Calculated properties

Y$_2$GaTe(11$\bar{2}$0) surface [R$\bar{3}$m], 10.1-Å-thick slab; GGA-PBEsol; mean distance to the nearest neighbour: 2.884 Å; distance between the film's outermost nuclei: 8.597 Å; shortest distance between two atoms: 2.763 Å
CaYIr(110) surface [F$\bar{4}$3m], 11.9-Å-thick slab; r²SCAN+D3(BJ)-ATM+SOC (remark: doubtful: it includes the strain energy of another functional's geometry); surface energy: 1.1 J/m2
Fe$_2$RhAu [P4/mmm], neutral Fe$_{\mathrm{Rh}}$ center, 32 atoms/cell; HSE; density of states within about 0.4 eV of the Fermi level: 0.408 states/eV per atom; spin polarisation near the Fermi level: -56.99 %; net spin moment of the cell: 61.07 μB; largest spin moment on one atom: 3.420 μB
Na$_2$ZrTeO$_6$(11$\bar{2}$0) surface [R$\bar{3}$], 5.5-Å-thick slab; HSE; electron affinity: 2.9 eV